{"compound": "cubic SiC (3C, F-43m) with 3.12% of the silicon atoms replaced by oxygen (1.5×10²¹ cm⁻³)", "system": "neutral dopants in a periodic supercell, undoped r2SCAN lattice parameters, C2v site symmetry, without SOC", "method": "r²SCAN", "remark": "not checked against measurements", "dopant scattering potential for electrons (rms matrix element times cell volume, between states 1.44 Å⁻¹ apart and 0.00 eV from the band edge) [eV Å³]": 29}
{"compound": "aluminum-doped α-Ga2O3 (R-3c), 3.12% Ga-site substitution, 1.3×10²¹ cm⁻³", "system": "periodically doped with neutral impurities, r2SCAN cell parameters from before doping, excluding SOC", "method": "HSE06 on r2SCAN geometries", "remark": "not checked against measurements", "dopant scattering potential for electrons (rms matrix element times cell volume, between states 0.70 Å⁻¹ apart and 1.31 eV from the band edge) [eV Å³]": 27}
{"compound": "bulk InSb (F-43m) in which 6.25% of the indium sites are occupied by silicon (impurity density 9.0×10²⁰ cm⁻³)", "system": "ordered neutral dopants, r2SCAN+rVV10 lattice parameters of the pristine host, spin-orbit coupling neglected", "method": "HSE06 on r2SCAN geometries", "remark": "not checked against measurements", "dopant scattering potential for electrons (rms matrix element times cell volume, between states 0.96 Å⁻¹ apart and 0.72 eV from the band edge) [eV Å³]": 89}
{"compound": "N-doped Si3Ge (P-4m2, 1.04% of Si sites substituted, 3.8×10²⁰ cm⁻³)", "system": "ordered alloy, neutral-dopant supercell, site adjacent to 4 Si atoms, cell held at the pristine r2SCAN lattice, mirror-only site symmetry, spin-orbit coupling omitted", "method": "r²SCAN", "remark": "not checked against measurements; another form is close in energy, and other methods may prefer it", "dopant scattering potential for electrons (rms matrix element times cell volume, between states 0.57 Å⁻¹ apart and 0.21 eV from the band edge) [eV Å³]": 120}